First-principles data

- GeSnTe$_{2}$, freestanding sheet: HSE06 calculated bandgap energy 1.27 eV
- ZrAs2 (Pnma), (001) surface, 18.2 Å film: PBE γ$_{surf}$ 1.20 J/m^2
- Ta3CN2 (Amm2), (010) surface, 9.2 Å film: PBEsol work function 4.49 eV
- kesterite copper zinc tin sulfide, point defect $\mathrm{v_{Zn}}^{0}$, 32-atom cell: r²SCAN mean outward relaxation of the nearest neighbours around the defect -0.056 Å, maximum displacement of a host atom from its unrelaxed position 0.101 Å